## wurtzite GaN (P63mc), Ca on Ga's site next to Cd on Ga's site, charge -1, spin 1/2, about Cs symmetry, nucleus: Ga with 4 N at 1.94 to 1.96 Å, 3.34 Å from the atom with the most spin
HSE06 results
remark: the isotropic part lacks core polarization
isotropic ⁶⁹Ga hyperfine coupling a: -7.41 MHz
axial ⁶⁹Ga hyperfine coupling b (A∥ = a + 2b): 0.47 MHz

## beta-gallium oxide, pair made of Ga-site Zn and Ga-site Mg (ZnGa–MgGa), charge 0, spin 1, on the Ga site with 4 O at a mean 1.84 Å and the Ga site with 6 O at a mean 2.00 Å, about C1 symmetry, nucleus: Ga with 4 O at 1.81 to 1.89 Å, 1.89 Å from the atom with the most spin
DD-PBE0 on HSE06 geometries results
remark: the ground state is unsure; the isotropic part lacks core polarization
isotropic ⁶⁹Ga hyperfine coupling a: -37.5 MHz
axial ⁶⁹Ga hyperfine coupling b (A∥ = a + 2b): -0.58 MHz

## zinc-blende GaAs (F-43m), Ta on Ga's site, charge 0, spin 1, about Td symmetry, nucleus: Ga with 4 As at 2.45 to 2.46 Å, 4.04 Å from the atom with the most spin, mean of 12 alike
DD-PBE0 on HSE06 geometries results
remark: the isotropic part lacks core polarization
isotropic ⁶⁹Ga hyperfine coupling a: 85.7 MHz
axial ⁶⁹Ga hyperfine coupling b (A∥ = a + 2b): 2.28 MHz

## zinc-blende GaP (F-43m), Te on P's site next to a vacancy of Ga, charge +1, spin 3/2, about C3v symmetry, nucleus: Ga with 3 P at 2.34 to 2.35 Å and 1 Te at 2.68 Å, 4.58 Å from the atom with the most spin, mean of 3 alike
HSE06 results
remark: the ground state is unsure; the isotropic part lacks core polarization
isotropic ⁶⁹Ga hyperfine coupling a: 3.81 MHz
axial ⁶⁹Ga hyperfine coupling b (A∥ = a + 2b): 2.53 MHz